DFT results

Sc2PdSi2, film, in (100) orientation,, around 13 Å in thickness, indices relative to the ordered structure's axes, outermost Sc exchanged for Mg by HISS -> calculated E_g 0.0 eV